DFT results

At the LDA level, the neutral point defect V_As (site 1 of 6) in triclinic ordered In₀.₅Al₀.₅As (P1) (24 atoms per supercell, pure elements as reference) (remark: doubtful: it includes the strain energy of another functional's geometry) shows a formation energy of 3.5 eV.

According to HSE06@PBE, the neutral point defect Oᵢ in silicon (Si) (periodic cell with 32 atoms) has a calculated widest gap near the Fermi level of 1.095 eV and a calculated gap between filled and empty levels of 1.095 eV. Experimentally, undoped Si (cubic, Fd-3m) has a band gap of 1.12 eV (298 K).

At the MACE-MPA-0 (machine-learned potential) level, the point defect O_N (next to 2 Hf and 4 Ti) in triclinic HfTi₅N₆ (P1̄) (substituted fraction x = 1/12) shows a substitution energy of -1.6 eV.

At the LDA level, a (001) film of CaBi₂ (approximately 9 Å thick, with La on the outermost Ca sites) shows a work function of 3.8 eV.